Relaxed structures from a DFT study of Ni substituting for Ti at the (131) twin boundary in C54 TiSi2

They can include metastable forms and reference structures, such as a clean host or a free molecule. Learned potentials proposed many of the starting structures, and made any amorphous part.

A bicrystal and its third vector (NiSi96Ti47), relaxed in r2SCAN:
144
Lattice="6.2637 7.4844 0.0062 -3.5063 7.4844 0.0005 0.0161 0.0093 27.4669" pbc="T T T"
Ti 1.402 2.966 0.412
Si 0.339 5.36 0.395
Si -0.901 8.064 0.449
Si 3.982 8.064 0.447
Ti 2.781 10.45 0.411
Si 1.716 12.842 0.403
Si 0.209 0.78 0.934
Si 1.587 8.264 0.937
Ti -2.141 5.875 0.956
Ti 2.745 5.875 0.97
Si -1.057 3.398 1.115
Si 0.323 10.881 1.126
Ti 0.249 6.976 2.624
Ti 5.133 6.973 2.623
Si 1.45 4.506 2.738
Si -0.923 9.436 2.677
Si 3.961 9.433 2.668
Si 2.828 11.987 2.729
Ti 0.147 2.379 3.229
Si -1.001 4.833 3.224
Si 3.885 4.833 3.239
Ti 1.527 9.862 3.241
Si -2.2 7.372 3.29
Si 2.687 7.37 3.305
Ti 2.601 3.521 5.001
Si 1.423 6 4.979
Si 0.269 8.527 5.025
Si 5.153 8.522 5.011
Ti 3.977 11.001 4.992
Si 2.797 13.473 4.958
Ti -1.024 6.388 5.529
Si -2.179 8.859 5.511
Si 2.707 8.856 5.519
Si 0.157 3.905 5.562
Ti 3.864 6.386 5.551
Si 1.538 11.387 5.578
Si -1.119 2.498 7.201
Ti -3.456 7.501 7.244
Si 0.263 9.989 7.235
Si -2.292 5.033 7.276
Si 2.6 5.048 7.31
Ti 1.433 7.522 7.286
Si 0.149 5.392 7.79
Si 1.527 12.867 7.818
Ti 1.32 2.905 7.857
Si -1.021 7.916 7.874
Si 3.878 7.906 7.882
Ti 2.704 10.381 7.853
Si 0.011 1.529 9.5
Ti -1.121 4.042 9.518
Si -2.297 6.489 9.452
Si 2.606 6.541 9.555
Si 1.428 9.056 9.633
Ti 0.262 11.528 9.568
Si -1.018 9.364 10.035
Si 1.333 4.438 10.113
Ti 0.146 6.91 10.127
Si 3.88 9.383 10.106
Ti 5.036 6.892 10.167
Si 2.702 11.924 10.169
Ni -2.325 7.997 11.418
Si 0.031 3.229 11.784
Ti 2.647 8.091 11.936
Si 1.413 10.523 11.869
Si 3.765 5.613 11.995
Si -1.123 5.66 11.968
Si 1.352 5.847 12.321
Si -0.045 8.457 12.262
Si 5.314 8.515 12.298
Si 2.738 13.356 12.308
Ti 2.455 3.435 12.414
Ti 3.884 10.936 12.377
Si 1.027 2.007 14.019
Ti -0.003 4.543 14.118
Si 2.458 9.611 14.134
Ti 1.372 12.012 14.144
Si -1.188 6.943 14.191
Si 3.656 6.925 14.19
Si 1.215 6.69 14.713
Ti 0.062 9.128 14.711
Ti 4.901 9.102 14.732
Si 2.549 14.193 14.685
Si 2.45 4.098 14.869
Si 3.833 11.558 14.86
Ti -2.35 8.008 16.334
Si -0.028 2.997 16.425
Si 3.7 5.537 16.412
Si -1.168 5.556 16.378
Ti 2.532 8.006 16.389
Si 1.345 10.485 16.478
Ti 1.257 5.115 17
Si 0.095 7.609 17.044
Si 4.981 7.614 17.042
Si -1.097 10.144 16.957
Si 3.792 10.148 16.967
Ti 2.643 12.618 16.961
Si -0.011 1.513 18.691
Ti -1.184 3.99 18.71
Si -2.364 6.472 18.733
Si 1.367 8.994 18.707
Ti 0.183 11.461 18.731
Si 2.52 6.464 18.761
Si 0.081 6.133 19.25
Si 4.97 6.124 19.246
Si 1.25 3.595 19.316
Ti -1.075 8.606 19.282
Ti 3.813 8.601 19.282
Si 2.635 11.088 19.307
Si 2.53 5.002 20.957
Ti 1.355 7.475 21.006
Ti 6.238 7.476 21.001
Si 0.194 9.946 21.041
Si 5.08 9.948 21.034
Si 3.911 12.49 20.953
Si 1.261 2.119 21.545
Si 2.64 9.604 21.542
Ti 0.09 4.604 21.57
Si -1.088 7.084 21.604
Si 3.799 7.081 21.611
Ti 1.47 12.087 21.576
Ti 2.532 3.473 23.273
Si 1.381 5.961 23.301
Si 0.185 8.477 23.278
Si 5.07 8.479 23.272
Ti 3.912 10.962 23.267
Si 2.76 13.448 23.298
Si -1.054 5.605 23.796
Si 3.832 5.603 23.803
Si 0.086 3.086 23.86
Ti -2.252 8.101 23.897
Ti 2.634 8.099 23.897
Si 1.467 10.57 23.866
Si 1.357 4.392 25.577
Ti 0.137 6.927 25.646
Si 2.735 11.878 25.575
Ti 5.022 6.926 25.655
Si -0.966 9.387 25.713
Si 3.919 9.388 25.708
Si -2.317 6.452 25.923
Si 2.569 6.451 25.935
Si 0.068 1.702 26.034
Si 1.447 9.184 26.043
Ti -1.069 4.078 26.114
Ti 0.311 11.562 26.124

A bicrystal and its third vector (NiSi48Ti23), relaxed in r2SCAN:
72
Lattice="4.885 0 0.004 1.3787 7.4844 -0.0015 0.0223 -0.0098 27.466" pbc="T T T"
Si 2.606 0.584 0.446
Ti 1.402 2.97 0.408
Si 5.224 5.364 0.398
Si 0.21 0.786 0.938
Ti 2.746 5.88 0.969
Si 3.829 3.403 1.122
Ti 5.136 6.98 2.627
Si 2.584 1.957 2.67
Si 1.451 4.508 2.733
Ti 5.033 2.383 3.238
Si 3.887 4.837 3.237
Si 2.689 7.377 3.301
Si 3.778 1.044 5.016
Ti 2.604 3.525 5.002
Si 1.423 6.001 4.968
Si 1.329 1.379 5.518
Ti 3.865 6.391 5.547
Si 5.048 3.908 5.576
Si 3.774 2.507 7.225
Ti 0.053 0.029 7.264
Si 2.6 5.048 7.3
Si 5.036 5.395 7.814
Si 2.492 0.433 7.879
Ti 1.331 2.903 7.856
Si 4.904 1.567 9.542
Si 2.6 6.544 9.523
Ti 3.767 4.049 9.554
Si 2.509 1.878 10.074
Si 1.335 4.453 10.134
Ti 5.035 6.912 10.159
Ni 1.122 0.671 11.505
Si 4.916 3.141 11.784
Si 3.79 5.605 11.98
Si 3.737 0.968 12.315
Si 1.39 5.906 12.327
Ti 2.476 3.4 12.39
Si 1.034 1.884 13.93
Ti 4.893 4.488 14.113
Si 3.671 6.908 14.185
Si 6.077 6.643 14.724
Ti 3.544 1.587 14.761
Si 2.455 3.998 14.859
Ti 1.154 0.482 16.349
Si 4.869 2.963 16.431
Si 3.713 5.498 16.362
Si 3.603 0.077 17.046
Si 2.418 2.616 16.951
Ti 1.268 5.086 16.972
Si 4.882 1.471 18.693
Ti 3.703 3.942 18.711
Si 2.532 6.429 18.733
Si 4.978 6.085 19.248
Ti 2.442 1.078 19.281
Si 1.261 3.56 19.301
Si 3.71 2.423 21.031
Si 2.539 4.963 20.951
Ti 6.247 7.436 21
Si 1.271 2.079 21.538
Ti 4.985 4.562 21.57
Si 3.806 7.042 21.603
Si 3.699 0.953 23.271
Ti 2.54 3.436 23.266
Si 1.389 5.923 23.293
Si 3.839 5.564 23.799
Ti 1.263 0.577 23.893
Si 4.98 3.048 23.861
Si 1.365 4.354 25.569
Ti 5.028 6.889 25.649
Si 2.549 1.868 25.705
Si 2.575 6.413 25.933
Si 4.961 1.663 26.042
Ti 3.825 4.042 26.118
